With r2SCAN, we obtain for Mg3CdO4 [P-43m] (remark: doubtful: it includes the strain energy of another functional's geometry) an E_mix (ref. CdO and MgO, both F-43m) of 9.136 meV/atom.